[PBEsol on HSE06 geometries] α-quartz SiO2, hydrogen interstitial (H_i), charge 0, spin 1/2, about C2 symmetry, nucleus: Si with 4 O at 1.61 Å, 2.81 Å from the atom with the most spin, mean of 2 alike (remark: this charge is never the stable one): net unpaired spin inside the atomic Voronoi polyhedron = 0.000 electrons
[B3LYP-D4/C-PCM] fourth transition state in the aqueous cleavage of the Si-Si bond of SiF-Si across the dimer of a nine-atom cage cut from Si(100) and capped with H (a cluster model of silicon) by F⁻, 3 further explicit waters, etchant at 1 mol/L, associative path; at this point: H transfer: Si–Si_LG distance (LG: leaving group) = 4.194 Å, imaginary frequency (absolute value) = 993 cm⁻¹
[HSE06 on r2SCAN+rVV10 geometries] w-GaN:B with B at 16.7% of cation sites, (0001) film, in-plane biaxial strain -1%, a single quasi-random Ga40B8N48 configuration, best (lowest) unconstrained path found for reversing P in 48 f.u. (remark: not checked against measurements): energy barrier for polarization reversal = 104.6 meV per formula unit
[LAK on r2SCAN geometries] a-InZnO (In:Zn = 1:3), In atom (neighbours O at 2.09, 2.13, 2.14, 2.16 and 2.17 Å; nearest metal Zn at 3.05 Å; 5.27 Å from the defect) at an O vacancy (charge +1; the missing O was bonded to 2 In and 2 Zn; nearest metals In at 1.8 Å, Zn at 2.3 Å, In at 2.6 Å, Zn at 3.2 Å and Zn at 3.3 Å) (remark: not checked against measurements; a learned potential made the glass; it may ionize in a larger cell; the isotropic part lacks core polarization; this form is never the stable one in HSE06): ¹¹⁵In hyperfine tensor average (Axx + Ayy + Azz)/3 = 60.7 MHz, principal ¹¹⁵In hyperfine coupling constant of least magnitude = 58.6 MHz, A_mid(¹¹⁵In) (hyperfine principal value of intermediate magnitude) = 58.9 MHz, largest-magnitude principal value of the ¹¹⁵In hyperfine tensor = 64.5 MHz
[binary-encounter-Bethe (BEB) theory on Hartree-Fock orbitals with an ωB97M-V threshold] gaseous [MgF2]2, name: magnesium difluoride dimer (remark: not checked against measurements; its ionization threshold is unsure): electron-impact total ionization cross section (TICS) at 200 eV = 7.15 Å², electron-impact total ionization cross section (TICS) at 500 eV = 4.68 Å², electron-impact total ionization cross section (TICS) at 1000 eV = 2.97 Å²
[DLPNO-CCSD(T)/CBS//B3LYP-D4 plus ωB97M-V/SMD solvation with no outer waters and a literature proton hydration energy] ligand exchange [Ti(OH)4(H2O)2] + C2F3O2⁻ + H⁺ → [TiO(C2F3O2)(OH)(H2O)3] + H2O in water, ligand, in any protonation state: trifluoroacetate (remark: not checked against measurements, and ωB97M-V/SMD's mean absolute error on binding constants is 8.1 log units): log_10 K (25 °C) = 12.9
[ωB97M-V//ωB97X-D3(BJ)] gas-phase dissociation SiH3(OAc)⁺ (in loosely held pieces) → SiH2(OAc) + H⁺ (remark: not checked against measurements): E_diss at 0 K = 7.59 eV
[r2SCAN] polar orthorhombic (Pca21) HfO2 with Fe on 6.25% of the cation sites and compensating vacancies on 1.56% of the O sites, stress-free, one quasi-random Hf30Fe2O63 cell, uniform polarization reversal with oxygen crossing the cation planes, through Pbcm (remark: the same calculation in r2SCAN+rVV10 missed its lab check; real films switch at far lower fields): homogeneous-switching coercive field from the path's steepest slope, forward = 16.7 MV/cm, Ec (intrinsic, max. path slope, backward) = 16.5 MV/cm
[PBEsol + Boltzmann transport] Si-adsorbed hcp Ru(10-10) surface with one Si adatom per surface cell, terminated with the top layer 0.78 Å above the second layer, surface cell area 92 Å² (remark: the same calculation in r2SCAN missed its lab check): 1 − p, with p the Fuchs specularity parameter (0 for specular reflection) = 0.677, surface-scattering contribution to the resistivity–thickness product per surface, thick-film limit, averaged over current directions = 4.59 μΩ cm nm, Δρ·d per surface, thick-film limit, I ∥ [1-210] = 5.76 μΩ cm nm, Δρ·d per surface, thick-film limit, I ∥ [0001] = 3.41 μΩ cm nm, cross section for diffuse scattering per defect = 21.4 Å², ρt (defective) − ρt (clean), scaled to an areal defect density of 1 nm⁻² = 1.45 μΩ cm nm
[HISS] zinc-blende InP, iridium atom occupying an indium lattice site (Ir_In), spin state with total moment 2 μB for defect charge 0 and 3 μB for defect charge -1 (remark: the spin is unsure; this method missed its lab check): acceptor level (-1/0) above Ev = 1.09 eV, acceptor level (-1/0) below Ec = 0.63 eV
[r2SCAN] 4H-SiC, nitrogen–oxygen defect pair (N_C–O_C), lowest-energy configuration for each charge state (remark: not checked against measurements): trace of the relaxation volume tensor for q = -1, EF at the VBM = 5.0 Å3, V_rel (q = -1, EF = CBM) = 4.6 Å3, strain derivative of the defect formation energy, dE_f/dε, for biaxial tension in the (001) plane, q = -1, EF at the VBM = -243 meV/%, strain derivative of the defect formation energy for uniaxial stress along [100] (tensile strain positive), charge state -1, EF at the VBM, minimum over defect orientations = -159 meV/%, upper limit over orientations of the formation energy vs. tensile strain slope, uniaxial stress along [100], charge -1, Fermi energy at the valence band edge = -54 meV/%
[HSE06] diamond cubic Si (space group Fd-3m), substitutional aluminum dopant (Al_Si), charge state -1: Al–Si interatomic distance (4 closest Si neighbours) = 2.41 Å, Al–Si bond-stretching force constant (4 nearest Si neighbours) = 7.8 eV/Å²